compound  space group  system  functional  remark  result
orthorhombic Ni2Si  #62  disorder due to antisite defects, long-range order parameter 0.74, where 1 is ordered and 0 random  PBEsol  a cell changed shape, which a film might not allow  density of states at the Fermi level 0.55 states/(eV atom); energy per atom relative to the perfect crystal 0.149 eV per atom
RuAl  Pm-3m  randomly placed Cu atoms on Ru sites, 2.8 per 100 lattice sites, or 6% of the Ru sites  PBEsol  -  density of states at the Fermi level 0.74 states/(eV atom)
monoclinic CuAl  #12  Al randomly substituted for Cu, 12.0 per 100 lattice sites, or 24% of the Cu sites  PBEsol  -  density of states at the Fermi level 0.29 states/(eV atom)
cubic ZrN  #225  H randomly substituted for N, 2.9 per 100 lattice sites, or 6% of the N sites  r²SCAN on PBEsol geometries  -  density of states at the Fermi level 0.33 states/(eV atom)
tetragonal Al3Ti  #139  Ti randomly substituted for Al, D022 structure, 6.2 per 100 lattice sites, or 8% of the Al sites  PBEsol  -  density of states at the Fermi level 0.58 states/(eV atom)
cubic RuSi  #221  randomly distributed O interstitials, 6.1 per 100 lattice sites  LDA on PBEsol geometries  -  density of states at the Fermi level 0.22 states/(eV atom)
cubic Al3Sc  #221  isolated [100] nanowire with a diameter of 0.46 nm, made, 4 atoms per repeat, as Al3Sc  r2SCAN  magnetic here, unlike the bulk, perhaps spuriously  density of states at the Fermi level 0.847 states/(eV atom)
tetragonal MoSi2  #139  isolated [001] nanowire with a diameter of 1.02 nm, made, 48 atoms per repeat, as Mo16Si32  PBEsol on rescaled r²SCAN geometries  -  density of states at the Fermi level 0.376 states/(eV atom)
Zr2Si  I4/mcm  randomly placed Si vacancies, 6.2 per 100 lattice sites, or 19% of the Si sites  PBEsol  -  density of states at the Fermi level 0.61 states/(eV atom)
cubic CoSi2  #225  isolated 0.71 nm thick (100) slab, 5 atomic layers, both faces Si-terminated  r2SCAN  -  density of states at the Fermi level 0.369 states/(eV atom)
TaC  Fm-3m  randomly placed Ta vacancies, 2.9 per 100 lattice sites, or 6% of the Ta sites  LDA on PBEsol geometries  -  density of states at the Fermi level 0.27 states/(eV atom)
orthorhombic PtSi  #62  randomly located platinum vacancy defects (V_Pt), 3.0 per 100 lattice sites, or 6% of the Pt sites  LDA on PBEsol geometries  the perfect host distorts too  density of states at the Fermi level 0.23 states/(eV atom)
cubic NiAl  #221  isolated 0.61 nm thick (110) slab, 3 atomic layers, with 8.6 Cl atoms/nm² adsorbed in an ordered layer on the top face  r2SCAN  -  density of states at the Fermi energy per conductor atom 0.406 states/(eV atom)
cubic TaN  #225  randomly located tantalum vacancy defects (V_Ta), 2.9 per 100 lattice sites, or 6% of the Ta sites  r²SCAN on PBEsol geometries  the perfect host distorts too  density of states at the Fermi level 0.30 states/(eV atom)
cubic Ta  #229  isolated 1.17 nm thick (110) slab, 5 atomic layers, with 6.5 N atoms/nm² adsorbed in an ordered layer on the top face  r2SCAN  -  density of states at the Fermi energy per conductor atom 1.14 states/(eV atom)
cubic PtAl  #198  isolated [110] nanowire with a diameter of 1.2 nm, made, 54 atoms per repeat, as Al27Pt27  PBEsol on rescaled r²SCAN geometries  -  density of states at the Fermi level 0.388 states/(eV atom)
Nb  Im-3m  free-standing 0.7 nm thick (110) film, 3 atomic layers  r2SCAN  -  density of states at the Fermi level 1.18 states/(eV atom)
Al2Sc  Fd-3m  randomly placed Sc atoms on Al sites, 5.9 per 100 lattice sites, or 9% of the Al sites  LDA on PBEsol geometries  -  density of states at the Fermi level 0.73 states/(eV atom)
cubic TiC  #225  randomly located titanium vacancy defects (V_Ti), 12.0 per 100 lattice sites, or 24% of the Ti sites  LDA on PBEsol geometries  many defects may have changed form on relaxing; some light atoms bonded to each other; not fully relaxed  density of states at the Fermi level 0.29 states/(eV atom)
cubic Ir  #225  isolated 1.09 nm thick (110) slab, 8 atomic layers  PBEsol on rescaled r²SCAN geometries  a lower magnetic state may have been missed; functionals differ widely on its moments  density of states at the Fermi level 1.53 states/(eV atom)
orthorhombic RhSi  #62  Si randomly substituted for Rh, 3.0 per 100 lattice sites, or 6% of the Rh sites  LDA on PBEsol geometries  a cell changed shape, which a film might not allow  density of states at the Fermi level 0.25 states/(eV atom)
cubic Mo  #229  isolated 1.1 nm thick (100) slab, 7 atomic layers, with 10.1 F atoms/nm² adsorbed in an ordered layer on the top face  r2SCAN  its moments are unsure; a lower magnetic state may have been missed  density of states at the Fermi energy per conductor atom 0.726 states/(eV atom)
tetragonal FeSi2  #123  randomly located iron vacancy defects (V_Fe), 6.2 per 100 lattice sites, or 19% of the Fe sites  r²SCAN on PBEsol geometries  -  density of states at the Fermi level 0.23 states/(eV atom)
trigonal Ta2N  #164  randomly located nitrogen vacancy defects (V_N), 6.1 per 100 lattice sites, or 18% of the N sites  r²SCAN on PBEsol geometries  a cell changed shape, which a film might not allow  density of states at the Fermi level 0.45 states/(eV atom)